* hexafluoroacetylacetone (enol) adsorbed on amorphous HfO2 with 6.7 OH per nm², coverage 0.84 per nm², reacted: split into C5HO2F6 (on Hf) and H (on O), 1 O-H bond opened: HSE06-D3//r2SCAN+rVV10 (remark: not checked against measurements; one small patch, and a learned potential made the glass; other products may be lower) ΔE_ads, reactive, from the gas phase (exothermic < 0) -1.71 eV
* O2_i molecule in a-In-Ga-Zn-O at an In:Ga:Zn atomic ratio of 1:1:2, site beside a cavity, triplet O2 when q = 0, no metal–O bond at either end, n-type limit with EF at the CBM, vs. O2 gas: HISS (remark: a learned potential made the glass; not checked against measurements, and a related check on crystals missed; without dispersion; one site in one model) defect formation energy E^f[X^q] for q = 0 1.28 eV, defect formation energy E^f[X^q] for q = -1 0.48 eV, defect formation energy E^f[X^q] for q = -2 -0.15 eV